DFT results

Within DFT (PBEsol), the SrPt₃Si₂(101̄0) surface (#194) (film 10.9 angstroms in thickness) is found to have a work function Φ of 4.39 eV.